| Crystal | Space group | Functional | Energy of formation [eV per atom] |
|---|---|---|---|
| CdPbSe$_{3}$Sn | Cm | PBEsol | -0.5 |